Simulation summary

crystal; symmetry; experiment; theory; result
CdCu₂O₄; P2/c; -; r2SCAN+rVV10; "density 5.99 g/cm³; energy above competing phases 124 meV/atom; cohesive energy 3.80 eV/atom"
NbV3O; P4/mmm; -; GGA-PBEsol; "density 7.09 g/cm³; energy above competing phases 32 meV/atom; states at Fermi level 0.55 per eV per atom"
Lu₅N₈TiZr₂; R3̄m; -; r²SCAN; "density 10.21 g/cm³; energy above competing phases 38 meV/atom; cohesive energy 6.75 eV/atom; states at Fermi level 0.22 per eV per atom"
C₂OSc₃; P3̄m1; -; r²SCAN; "density 3.95 g/cm³; energy above competing phases 142 meV/atom; states at Fermi level 0.29 per eV per atom"
CdMnO₂; R3̄m; -; r2SCAN+U; "density 6.89 g/cm³; energy above competing phases 17 meV/atom"
BaMn2VO4(AsO4); Ibca; -; r2SCAN+U; "density 4.84 g/cm³; energy above competing phases -7 meV/atom"
As₃In₅S₃; Pmm2; -; r2SCAN+rVV10; "density 4.83 g/cm³; energy above competing phases 55 meV/atom; cohesive energy 3.37 eV/atom"
Ge4Se3S; P-1; -; r2SCAN+rVV10; "density 5.04 g/cm³; energy above competing phases 31 meV/atom; cohesive energy 3.65 eV/atom"
CaInSrTe₄Y; P2/m; -; r²SCAN; "density 5.04 g/cm³; energy above competing phases 24 meV/atom; cohesive energy 3.99 eV/atom"
ordered Ga₀.₅Al₀.₅Sb; P4̄m2; -; r2SCAN+rVV10; "density 4.90 g/cm³; energy above competing phases 2 meV/atom; cohesive energy 3.31 eV/atom"
Au₁₅Cu₃₀K₁₄; P4/mmm; -; r²SCAN; "density 7.63 g/cm³; energy above competing phases 56 meV/atom; cohesive energy 3.16 eV/atom; states at Fermi level 0.18 per eV per atom"
gamma-indium sesquiselenide; -; "In2Se3 (hexagonal): density = 5.8 g/cm³ (298 K); In2Se3 (phase not stated): cohesive energy = 3.05 eV per atom (heats of formation)"; r2SCAN+rVV10; "density 5.35 g/cm³; energy above competing phases -21 meV/atom; cohesive energy 3.34 eV/atom"
Ba3Mg6Bi5Sb; P-3m1; -; r²SCAN; "density 5.61 g/cm³; energy above competing phases 1 meV/atom; cohesive energy 2.85 eV/atom"
MgS₂Sb₂Se₂; R3̄m; -; r2SCAN+rVV10; "density 4.86 g/cm³; cohesive energy 3.35 eV/atom"
Cs₂IIn₂Sb₂; Immm; -; r2SCAN+rVV10; "density 5.05 g/cm³; energy above competing phases 24 meV/atom; cohesive energy 2.77 eV/atom; states at Fermi level 0.10 per eV per atom"
In₃PtRh₂ScZr₂; Amm2; -; LDA; "density 9.88 g/cm³; energy above competing phases 43 meV/atom; states at Fermi level 0.69 per eV per atom"